DFT results

CaIF [P4/nmm] was studied in HSE, where its calculated band gap equals 5.3 eV.
Within HSE, orthorhombic SnSr<sub>2</sub>S<sub>4</sub> [Ama2] is found to have a calculated band gap of 3.6 eV.
Mg3WN4 [Pmn21] was studied in HSE, where its calculated band gap equals 4.9 eV.
Within r²SCAN, Sc6FeAs2 [P-62m] is found to have a calculated band gap of 0.0 eV.
Within HSE, monoclinic Y<sub>2</sub>SrTe<sub>4</sub> [P2/m] is found to have a calculated band gap of 1.3 eV.
tetragonal Ca<sub>2</sub>Sr<sub>2</sub>P<sub>2</sub>O [I4/mmm] was studied in HSE, where its calculated band gap equals 1.9 eV.
tetragonal ZnCoSc<sub>2</sub> [P4/mmm] was studied in r²SCAN, where its calculated band gap equals 0.0 eV.
In2S3 [R-3c] was studied in HSE, where its calculated band gap equals 1.5 eV. As measured, In2S3 (β, I41/amd) has a band gap of 2.0 eV.
cubic NbCsN<sub>2</sub> [Fd-3m] was studied in r²SCAN, where its calculated band gap equals 2.0 eV.
cubic Cu<sub>2</sub>Li [Fd-3m] was studied in r²SCAN, where its calculated band gap equals 0.0 eV.
Within HSE, β-gallium mononitride is found to have a calculated band gap of 3.0 eV. In the lab, it shows a band gap of 3.3 eV (zincblende, 0 K).
Within HSE, monoclinic In<sub>2</sub>ZnCu<sub>2</sub>S<sub>5</sub> [Cm] is found to have a calculated band gap of 1.2 eV.